{"formula": "Cs₂TlFeF₆", "sg": "Fm3̄m, No. 225", "xc": "r2SCAN+U", "rate of change of the band gap with pressure [meV/GPa]": -120, "theoretical change in band gap per unit volumetric strain [eV]": 4.88, "theoretical rate of change of the minimum vertical gap with the natural logarithm of volume [eV]": 4.88, "slope of ln(magnetic moment) vs. ln(volume)": 0.02, "B [GPa]": 40.6}
{"formula": "Cs₃Bi₂F₉", "sg": "P321, No. 150", "xc": "r²SCAN", "rate of change of the band gap with pressure [meV/GPa]": -29.0, "theoretical change in band gap per unit volumetric strain [eV]": 0.48, "theoretical rate of change of the minimum vertical gap with the natural logarithm of volume [eV]": 1.89, "B [GPa]": 16.6}
{"formula": "Ba₂YAuO₆", "sg": "Fm3̄m, No. 225", "xc": "r²SCAN", "rate of change of the band gap with pressure [meV/GPa]": 27.7, "theoretical change in band gap per unit volumetric strain [eV]": -3.93, "theoretical rate of change of the minimum vertical gap with the natural logarithm of volume [eV]": -3.93, "B [GPa]": 142}
{"formula": "Hg₂ZnS₃", "sg": "Cmc2₁, No. 36", "xc": "r²SCAN", "rate of change of the band gap with pressure [meV/GPa]": 32.6, "theoretical change in band gap per unit volumetric strain [eV]": -2.10, "theoretical rate of change of the minimum vertical gap with the natural logarithm of volume [eV]": -2.10, "B [GPa]": 64.4}
{"formula": "LaY₂TaO₇", "sg": "Cmcm, No. 63", "xc": "r²SCAN", "rate of change of the band gap with pressure [meV/GPa]": 5.9, "theoretical change in band gap per unit volumetric strain [eV]": -0.98, "theoretical rate of change of the minimum vertical gap with the natural logarithm of volume [eV]": -1.50, "B [GPa]": 166}
{"formula": "Y3AlTiS7", "sg": "P63", "xc": "r²SCAN", "rate of change of the band gap with pressure [meV/GPa]": -10.1, "theoretical change in band gap per unit volumetric strain [eV]": 0.65, "theoretical rate of change of the minimum vertical gap with the natural logarithm of volume [eV]": 0.61, "slope of ln(magnetic moment) vs. ln(volume)": 0.06, "B [GPa]": 64.9}
{"formula": "In₂MoO₆", "sg": "P4₂/mnm, No. 136", "xc": "r²SCAN", "rate of change of the band gap with pressure [meV/GPa]": 11.2, "theoretical change in band gap per unit volumetric strain [eV]": -2.10, "theoretical rate of change of the minimum vertical gap with the natural logarithm of volume [eV]": -2.10, "B [GPa]": 188}
{"formula": "MgHg₃Te₄", "sg": "I4̄2m, No. 121", "xc": "r2SCAN+rVV10", "rate of change of the band gap with pressure [meV/GPa]": 72.4, "theoretical change in band gap per unit volumetric strain [eV]": -3.03, "theoretical rate of change of the minimum vertical gap with the natural logarithm of volume [eV]": -3.03, "B [GPa]": 41.9}
{"formula": "BaSr₂CrF₈", "sg": "P1̄, No. 2", "xc": "r2SCAN+U", "rate of change of the band gap with pressure [meV/GPa]": -69.0, "theoretical change in band gap per unit volumetric strain [eV]": 3.40, "theoretical rate of change of the minimum vertical gap with the natural logarithm of volume [eV]": 3.32, "slope of ln(magnetic moment) vs. ln(volume)": 0.03, "B [GPa]": 49.2}
{"formula": "GaCr₃S₅", "sg": "P1, No. 1", "xc": "r²SCAN", "rate of change of the band gap with pressure [meV/GPa]": 11.0, "theoretical change in band gap per unit volumetric strain [eV]": -0.52, "slope of ln(magnetic moment) vs. ln(volume)": 0.30, "B [GPa]": 47.8}
{"formula": "Li₃Ca₂PaS₆", "sg": "C2/m, No. 12", "xc": "r²SCAN", "rate of change of the band gap with pressure [meV/GPa]": -10.6, "theoretical change in band gap per unit volumetric strain [eV]": 0.42, "theoretical rate of change of the minimum vertical gap with the natural logarithm of volume [eV]": -0.04, "B [GPa]": 39.2}
{"formula": "MnRhSnO6", "sg": "P42nm", "xc": "r2SCAN+U", "rate of change of the band gap with pressure [meV/GPa]": 1.4, "theoretical change in band gap per unit volumetric strain [eV]": -0.33, "theoretical rate of change of the minimum vertical gap with the natural logarithm of volume [eV]": -0.66, "slope of ln(magnetic moment) vs. ln(volume)": 0.82, "B [GPa]": 228}
{"formula": "Ge₁₉P₄Br₄", "sg": "P4̄3n, No. 218", "xc": "r²SCAN", "rate of change of the band gap with pressure [meV/GPa]": 60.3, "theoretical change in band gap per unit volumetric strain [eV]": -4.58, "theoretical rate of change of the minimum vertical gap with the natural logarithm of volume [eV]": -4.68, "B [GPa]": 75.9}
{"formula": "MgPtTeO₆", "sg": "P3̄1c, No. 163", "xc": "r²SCAN", "rate of change of the band gap with pressure [meV/GPa]": 11.0, "theoretical change in band gap per unit volumetric strain [eV]": -1.34, "theoretical rate of change of the minimum vertical gap with the natural logarithm of volume [eV]": -1.38, "B [GPa]": 123}
{"formula": "C₁₂H₉Ag₃As₂N₂O₁₂", "sg": "P1̄, No. 2", "xc": "r2SCAN+rVV10", "rate of change of the band gap with pressure [meV/GPa]": -73.3, "theoretical change in band gap per unit volumetric strain [eV]": 1.85, "theoretical rate of change of the minimum vertical gap with the natural logarithm of volume [eV]": 2.26, "B [GPa]": 25.3}
{"formula": "iron(II) orthosilicate (Fe₂SiO₄)", "sg": "R3̄, No. 148", "measured": "Fe2SiO4 (spinel, Fd-3m): bulk modulus = 189 GPa", "xc": "r2SCAN+U", "rate of change of the band gap with pressure [meV/GPa]": -6.4, "theoretical change in band gap per unit volumetric strain [eV]": 1.29, "theoretical rate of change of the minimum vertical gap with the natural logarithm of volume [eV]": 0.84, "slope of ln(magnetic moment) vs. ln(volume)": 0.05, "B [GPa]": 200}
{"formula": "C₂₂H₂₄N₂NiO₈", "sg": "P1̄, No. 2", "xc": "r2SCAN+rVV10", "rate of change of the band gap with pressure [meV/GPa]": -72.3, "theoretical change in band gap per unit volumetric strain [eV]": 1.27, "theoretical rate of change of the minimum vertical gap with the natural logarithm of volume [eV]": 1.18, "B [GPa]": 17.6}
{"formula": "ScSiTe₃", "sg": "P3̄1m, No. 162", "xc": "r2SCAN+rVV10", "rate of change of the band gap with pressure [meV/GPa]": -82.0, "theoretical change in band gap per unit volumetric strain [eV]": 1.86, "theoretical rate of change of the minimum vertical gap with the natural logarithm of volume [eV]": 1.15, "B [GPa]": 22.7}
{"formula": "SnP₂S₆", "sg": "R3, No. 146", "xc": "r2SCAN+rVV10", "rate of change of the band gap with pressure [meV/GPa]": 36.1, "theoretical change in band gap per unit volumetric strain [eV]": -0.76, "theoretical rate of change of the minimum vertical gap with the natural logarithm of volume [eV]": 0.24, "B [GPa]": 21.1}
{"formula": "Sr2ScTaO6", "sg": "C2/m", "xc": "r²SCAN", "rate of change of the band gap with pressure [meV/GPa]": 16.5, "theoretical change in band gap per unit volumetric strain [eV]": -2.71, "theoretical rate of change of the minimum vertical gap with the natural logarithm of volume [eV]": -3.12, "B [GPa]": 165}
{"formula": "KYC₈O₈", "sg": "P4/mcc, No. 124", "xc": "r²SCAN", "rate of change of the band gap with pressure [meV/GPa]": 27.7, "theoretical change in band gap per unit volumetric strain [eV]": -1.21, "theoretical rate of change of the minimum vertical gap with the natural logarithm of volume [eV]": -1.77, "B [GPa]": 43.6}
{"formula": "Sr₂SnMoO₆", "sg": "P2₁/c, No. 14", "xc": "r²SCAN", "rate of change of the band gap with pressure [meV/GPa]": -5.8, "theoretical change in band gap per unit volumetric strain [eV]": 0.99, "theoretical rate of change of the minimum vertical gap with the natural logarithm of volume [eV]": 0.99, "slope of ln(magnetic moment) vs. ln(volume)": 0.08, "B [GPa]": 169}
{"formula": "MgGaAlO₄", "sg": "P4₁22, No. 91", "xc": "r²SCAN", "rate of change of the band gap with pressure [meV/GPa]": 43.1, "theoretical change in band gap per unit volumetric strain [eV]": -8.86, "theoretical rate of change of the minimum vertical gap with the natural logarithm of volume [eV]": -8.86, "B [GPa]": 206}
{"formula": "lithium vanadium diphosphate (LiVP₂O₇)", "sg": "P2₁, No. 4", "xc": "r2SCAN+U", "rate of change of the band gap with pressure [meV/GPa]": -7.1, "theoretical change in band gap per unit volumetric strain [eV]": 0.44, "theoretical rate of change of the minimum vertical gap with the natural logarithm of volume [eV]": 0.60, "slope of ln(magnetic moment) vs. ln(volume)": 0.10, "B [GPa]": 62.6}